β-Ga2O3 in C2/m, C on O's site next to a vacancy of O, charge +1, spin 1/2, on the O site with 3 Ga at a mean 1.91 Å and the O site with 4 Ga at a mean 2.01 Å, about Cs symmetry, nucleus: Ga with 4 O at 1.84 to 1.88 Å, 3.17 Å from the atom with the most spin; r²SCAN on HSE06 geometries (remark: this charge is never the stable one; the isotropic part lacks core polarization; in a test radical the isotropic part was over 25% off the all-electron value); ⁶⁹Ga isotropic hyperfine coupling -11.4 MHz; b(⁶⁹Ga) (axial hf term, A∥ = a + 2b) 0.36 MHz